Simulation summary

## clean Pt(111) surface, O atom (in CO; bonded to C) of the adsorbed product of the step Mo(CO)6 → Mo(CO)5* + CO*, surface coverage 0.94 nm⁻²
r²SCAN+rVV10 results
remark: the program warned about the relaxation's electronic state; the product may have lower forms
interatomic distance between bonded O and C atoms: 1.18 Å
height above the topmost non-hydrogen atom of the adsorbate-free surface: 2.6 Å

## single Pt atom on freestanding monolayer 1H-MoS2 with a top-and-bottom S pair both substituted by O, adsorbed state, 81-atom supercell of the sheet
HSE06+rVV10 on r²SCAN+rVV10 geometries results
HOMO energy relative to the vacuum level on the atom's side: -6.07 eV
lowest unoccupied level relative to vacuum on the atom side: -4.20 eV

## gaseous AsH2(NEt2), name: (diethylamino)arsine
ωB97M-V//ωB97X-D3(BJ) results
remark: not checked against measurements; the ion is at best metastable
adiabatic ionization energy (AIE): 7.54 eV
EA_ad: -0.63 eV

## baddeleyite-type hafnium oxide, Ti-vacancy pair (Ti_Hf–V_O), charge -1, spin 1/2, on the O site with 3 Hf at a mean 2.08 Å, about C1 symmetry, nucleus: O with 3 Hf at 2.10 to 2.22 Å and 1 Ti at 2.19 Å, 2.19 Å from the atom with the most spin
r²SCAN on HSE06 geometries results
remark: in a test radical the isotropic part was over 25% off the all-electron value
¹⁷O isotropic hyperfine coupling constant: 1.78 MHz
A_dip(¹⁷O) (A∥ = A_iso + 2A_dip): 2.11 MHz

## boron nitride (space group P63mc, #186), (0001) intrinsic stacking fault with ...ABABCACA... stacking, repeat distance 50 Å
HSE06 on r²SCAN geometries results
computed bandgap of the fault-free crystal: 6.521 eV

## 4H-silicon carbide, polytype 4H, h site of the Si sublattice
r2SCAN meta-GGA results
separation between the silicon atom and each of its 4 nearest carbon atoms: 1.89 Å
force constant k of the Si–C stretch (4 nearest C atoms): 10.0 eV/Å²

## a-In–Ga–Zn–O with cation ratio In:Ga:Zn = 2:1:2, In atom (bonded to 6 O at 2.09 to 2.33 Å), non-defective cell, melt-quench realization 2
HSE06 on r²SCAN geometries results
remark: such values missed their lab check, which had only other elements; a learned potential made the glass
¹¹⁵In quadrupole coupling C_Q (eQV_zz/h): -213 MHz

## SiO2 on Si0.75Ge0.25(110) strained to Si, Si atom (bonded to 2 Si at 2.33 to 2.35 Å and 2 Ge at 2.36 to 2.37 Å; 2.7 Å into the Si0.75Ge0.25 from the interface) in a stack
r²SCAN ΔSCF on HSE06 geometries results
remark: atoms' shifts narrowly missed their lab check; one small model of the interface; the frozen core made Si's shifts 12% too large in test molecules
silicon 2p binding energy minus its average over the interior of the Si0.75Ge0.25: -0.07 eV

## initially clean Si(100)-p(2×2) with buckled dimers after adsorption of 10.2 Cl atoms per nm², 1.18 nm² slab cell
HSE06//r²SCAN+rVV10 results
remark: a rebuilt layer, which a real surface needn't reach; r2SCAN+rVV10 missed its lab check on level shifts
vacuum potential energy step change from the unmodified surface, relative to the deep-slab potential: 0.83 eV

## aqueous [Pb(HO2)(H2O)4]⁺, roughly square pyramidal, singlet, ligand bound by 1 O, protonated at O; ligand, in any protonation state: peroxide
B3LYP-D4/C-PCM with no outer waters results
Pb–O(ligand) distance: 2.306 Å
shortest Pb–O(water) distance: 2.596 Å
longest Pb–water bond distance: 2.755 Å

## bond scission in CH3NH2* to give CH3* and NH2* on NiSi(010) with a mixed Ni–Si termination (axis convention b < a < c)
r²SCAN+rVV10//rev-vdW-DF2 results
remark: the same calculation in rev-vdW-DF2 missed its lab check
energy barrier for the surface reaction from the adsorbed initial state: 2.10 eV
transition-state energy relative to the gas-phase reactant: 0.46 eV

## amorphous InGaZnO4, O atom (bonded to 3 In and 1 Ga; 3.58 Å from the defect) at an O vacancy (charge 0; the missing O was bonded to 1 In and 3 Zn; nearest metals Zn at 1.6 Å, In at 1.7 Å, Zn at 1.8 Å, Zn at 2.8 Å and Zn at 3.3 Å)
r2SCAN meta-GGA results
remark: such values missed their lab check; a learned potential made the glass; includes a lasting rearrangement of the glass
C_Q (e²qQ/h) of ¹⁷O: -1.02 MHz
quadrupolar asymmetry: 0.56